Task: estimate the optB88-vdW result for ordered Zn0.5Cd0.5O [Cm, monoclinic] (remark: doubtful: it includes the strain energy of another functional's geometry).
Answer: mixing energy relative to ZnO and CdO in the P63mc structure 5.854 meV per atom

Q: What does hybrid DFT (HSE06) give for ZnCd5O6 [P31m, trigonal]?
A: The mixing energy relative to ZnO and CdO in the P63mc structure is 7.934 meV per atom.